{"formula": "Cu2AlBS4", "sg": "I-42m, #121", "case": "temperature: 300", "xc": "Boltzmann equation in r²SCAN", "average lattice thermal conductivity at room temperature (r2SCAN) [W/m-K]": 8.9, "minimum over directions of the lattice thermal conductivity κl at room temperature from r2SCAN Boltzmann transport [W/m-K]": 7.57, "ratio of κL in the most conductive direction to that in the least conductive at room temperature (Boltzmann transport, r²SCAN)": 1.27, "mean relative phonon linewidth at room temperature (BTE, r2SCAN) [%]": 1.8, "fraction of the phonon thermal conductivity carried by interband tunneling at room temperature (r2SCAN BTE) [%]": 2}
{"formula": "NaSr2IO6", "sg": "P21/c", "case": "temperature: 300", "xc": "Boltzmann equation in r²SCAN", "average lattice thermal conductivity at room temperature (r2SCAN) [W/m-K]": 1.89}
{"formula": "half-Heusler LuPtSb", "sg": "F-43m, #216", "xc": "Boltzmann equation in r²SCAN", "average lattice thermal conductivity at room temperature (r2SCAN) [W/m-K]": 7.9}
{"formula": "AgTaO3", "sg": "R-3c, #167", "case": "temperature: 300", "xc": "Boltzmann equation in r²SCAN", "average lattice thermal conductivity at room temperature (r2SCAN) [W/m-K]": 5.15}
{"formula": "h-YInO3", "case": "temperature: 300", "xc": "Boltzmann equation in r²SCAN", "average lattice thermal conductivity at room temperature (r2SCAN) [W/m-K]": 12.12, "minimum over directions of the lattice thermal conductivity κl at room temperature from r2SCAN Boltzmann transport [W/m-K]": 11.85, "ratio of κL in the most conductive direction to that in the least conductive at room temperature (Boltzmann transport, r²SCAN)": 1.07, "mean relative phonon linewidth at room temperature (r2SCAN) [%]": 1.8, "fraction of the phonon thermal conductivity carried by interband tunneling at room temperature (r2SCAN BTE) [%]": 5}
{"formula": "NaAlSi2S6", "sg": "Cc, #9", "case": "temperature: 300", "xc": "Boltzmann equation in r²SCAN", "average lattice thermal conductivity at room temperature (r2SCAN) [W/m-K]": 0.89, "minimum over directions of the lattice thermal conductivity κl at room temperature from r2SCAN Boltzmann transport [W/m-K]": 0.61, "ratio of κL in the most conductive direction to that in the least conductive at room temperature (Boltzmann transport, r²SCAN)": 2.06, "mean relative phonon linewidth at room temperature (BTE, r2SCAN) [%]": 5.8, "fraction of the phonon thermal conductivity carried by interband tunneling at room temperature (r2SCAN BTE) [%]": 36}
{"formula": "Ba4GeTe2", "sg": "I-42d, #122", "case": "temperature: 300", "xc": "Boltzmann equation in r²SCAN", "average lattice thermal conductivity at room temperature (r2SCAN) [W/m-K]": 0.65}
{"formula": "CoPS", "sg": "Pmn21, #31", "case": "temperature: 300", "xc": "Boltzmann equation in r²SCAN", "average lattice thermal conductivity at room temperature (r2SCAN) [W/m-K]": 68.1}
{"formula": "layered LiRhO2", "case": "temperature: 300", "xc": "Boltzmann equation in r²SCAN", "average lattice thermal conductivity at room temperature (r2SCAN) [W/m-K]": 6.3}
{"formula": "OsAsTe", "sg": "P21/c, #14", "case": "temperature: 300", "xc": "Boltzmann equation in r²SCAN", "average lattice thermal conductivity at room temperature (r2SCAN) [W/m-K]": 25.3, "minimum over directions of the lattice thermal conductivity κl at room temperature from r2SCAN Boltzmann transport [W/m-K]": 24.48, "ratio of κL in the most conductive direction to that in the least conductive at room temperature (Boltzmann transport, r²SCAN)": 1.10, "mean relative phonon linewidth at room temperature (BTE, r2SCAN) [%]": 0.2, "fraction of the phonon thermal conductivity carried by interband tunneling at room temperature (r2SCAN BTE) [%]": 0.0}